DFT results

- amorphous In-Ga oxide (In:Ga = 1:2), 13 O atoms (those within 4 Å of the defect) at an O vacancy (charge +2; the missing O was bonded to 1 In and 2 Ga; nearest metals Ga at 1.8 Å, In at 2.1 Å, Ga at 2.6 Å, Ga at 3.2 Å and In at 3.3 Å): DFT (r2SCAN) (remark: not checked against measurements; a learned potential made the glass; includes a lasting rearrangement of the glass; without the cell's charged background, about 0.2 eV higher per unit of positive charge) mean initial-state ΔE_B(O 1s) relative to the same atoms with no defect 0.21 eV
- amorphous indium gallium oxide with an atomic In:Ga ratio of 1:5, 108 O atoms, sample 8, generated by quenching, no defect introduced: DFT (r2SCAN) (remark: not checked against measurements; a learned potential made the glass) average initial-state O 1s binding energy shift of the 50 atoms coordinated by 3 Ga, relative to the average over all O atoms 0.05 eV, average initial-state O 1s binding energy shift of the 4 atoms coordinated by 4 Ga, relative to the average over all O atoms 0.25 eV, initial-state O 1s BE shift vs. the overall O mean, averaged over the 6 atoms with 2 In and 1 Ga nearest neighbors -0.50 eV, initial-state O 1s BE shift vs. the overall O mean, averaged over the 3 atoms with 2 In and 2 Ga nearest neighbors 0.34 eV, initial-state O 1s BE shift vs. the overall O mean, averaged over the 38 atoms with 1 In and 2 Ga nearest neighbors -0.01 eV, initial-state O 1s BE shift vs. the overall O mean, averaged over the 3 atoms with 1 In and 3 Ga nearest neighbors -0.11 eV
- amorphous indium zinc oxide with an atomic In:Zn ratio of 1:2, 11 O atoms (those within 4 Å of the defect) at interstitial H (charge -1; as H on metal; nearest metals Zn at 1.6 Å, Zn at 1.7 Å, Zn at 3.2 Å, Zn at 3.2 Å and Zn at 3.2 Å): DFT (r2SCAN) (remark: not checked against measurements; a learned potential made the glass; usually not the lowest form at this charge; without the cell's charged background, about 0.2 eV higher per unit of positive charge) mean initial-state ΔE_B(O 1s) relative to the same atoms with no defect -0.15 eV
- amorphous Al2O3 sandwiched between TaN(001) electrodes, model's 8 O atoms bonded to two Al and one Ta in the amorphous Al2O3 in a stack: PBEsol on r2SCAN geometries (remark: atoms' shifts narrowly missed their lab check; one small model of the interface; the stack has a lower, rebuilt form; the shift's zero is unsure by a few tenths of an eV) avg. initial-state O 1s BE shift vs. the mean BE in a-Al2O3, 3–5.5 Å from the metal -0.27 eV, minimum initial-state O 1s binding energy minus the mean value in the amorphous Al2O3 layer 3–5.5 Å from the metal -0.58 eV, maximum initial-state ΔE_B(O 1s) relative to the mean E_B at 3–5.5 Å from the metal in amorphous Al2O3 0.13 eV